DFT results

r2SCAN+rVV10 predicts that an unsupported 10-cation-layer (011) slab cleaved from ferroelectric o-HfO2 (Pca21) (bulk P ∥ c, clean slab) (remark: not checked against measurements; it may have no barrier to the lower form; only metastable) has an average bond length of 2-fold coordinated O at the negative polar surface of 2.00 Å, a mean Bader charge on O atoms coordinated to 2 cations on the negatively poled surface of -1.25 e, an average bond length of 3-fold coordinated O at the negative polar surface of 2.10 Å and a mean Bader charge on O atoms coordinated to 3 cations on the negatively poled surface of -1.31 e.
scalar-relativistic PBE0 predicts that an isolated pair of neutral Xe and W atoms (lowest electronic state found, relative to the separate atoms) (remark: not checked against measurements; lacks spin-orbit coupling, which matters here) has a pair interaction energy at an interatomic distance of 3.25 Å of 0.026 eV.